First-principles data

According to a constant relaxation time in r²SCAN, SrNdON in P4/mmm (temperature: 600, doping: 20) has a CRTA Seebeck coefficient α at an n-type carrier density of 10²⁰ cm⁻³ and 600 K of -146 μV K⁻¹ and a p-type Seebeck coefficient S (CRTA, p = 10²⁰ cm⁻³, T = 600 K) of 214 μV K⁻¹.
According to a constant relaxation time in r²SCAN with spin-orbit coupling, CdUO4 in Cmmm (temperature: 600, doping: 20) has a CRTA Seebeck coefficient α at an n-type carrier density of 10²⁰ cm⁻³ and 600 K of -432 μV K⁻¹ and a p-type Seebeck coefficient S (CRTA, p = 10²⁰ cm⁻³, T = 600 K) of 424 μV K⁻¹.
According to a constant relaxation time in r²SCAN with spin-orbit coupling, UO2Br2 in I4/mmm (temperature: 600, doping: 20) has a CRTA Seebeck coefficient α at an n-type carrier density of 10²⁰ cm⁻³ and 600 K of -353 μV K⁻¹ and a p-type Seebeck coefficient S (CRTA, p = 10²⁰ cm⁻³, T = 600 K) of 216 μV K⁻¹.
At the a constant relaxation time in r²SCAN with spin-orbit coupling level, Ge2TeBr2 in R-3m (temperature: 600, doping: 20) shows a CRTA Seebeck coefficient α at an n-type carrier density of 10²⁰ cm⁻³ and 600 K of -226 μV K⁻¹ and a p-type Seebeck coefficient S (CRTA, p = 10²⁰ cm⁻³, T = 600 K) of 178 μV K⁻¹.
At the Boltzmann transport at a constant relaxation time (r²SCAN's bands fitted to HSE06's, with spin-orbit coupling) level, Li4SrP2 in P63/mmc (temperature: 600, bands: hse06, doping: 20) shows a CRTA Seebeck coefficient α at an n-type carrier density of 10²⁰ cm⁻³ and 600 K of -253 μV K⁻¹, an n-type conductivity mass at 600 K and a doping level of 10²⁰ cm⁻³ of 0.72 m_0, a Fermi surface complexity factor at 600 K for an electron concentration of 10²⁰ cm⁻³ of 3.4, a peak thermoelectric power factor (PF) for electrons at 600 K with a constant relaxation time of 10 fs of 32.1 μW/(cm K²), an n-type PF_max (best axis, 600 K, τ = 10 fs) of 52.4 μW/(cm K²) and a best-to-worst-axis S²σ ratio at 600 K, at the electron concentration that maximises the best-axis S²σ of 2.4.
At the Boltzmann transport at a constant relaxation time (r²SCAN's bands fitted to HSE06's, with spin-orbit coupling) level, CuScTe2 in P3m1 (temperature: 600, bands: hse06, doping: 20) shows a CRTA Seebeck coefficient α at an n-type carrier density of 10²⁰ cm⁻³ and 600 K of -296 μV K⁻¹, an n-type conductivity mass at 600 K and a doping level of 10²⁰ cm⁻³ of 0.71 m_0, a Fermi surface complexity factor at 600 K for an electron concentration of 10²⁰ cm⁻³ of 5.7, a peak thermoelectric power factor (PF) for electrons at 600 K with a constant relaxation time of 10 fs of 62.5 μW/(cm K²), an n-type PF_max (best axis, 600 K, τ = 10 fs) of 92.7 μW/(cm K²) and a best-to-worst-axis S²σ ratio at 600 K, at the electron concentration that maximises the best-axis S²σ of 18.2.
According to a constant relaxation time in r²SCAN with spin-orbit coupling, SrMgSbH in P3m1 (temperature: 600, doping: 20) has a CRTA Seebeck coefficient α at an n-type carrier density of 10²⁰ cm⁻³ and 600 K of -225 μV K⁻¹ and a p-type Seebeck coefficient S (CRTA, p = 10²⁰ cm⁻³, T = 600 K) of 173 μV K⁻¹.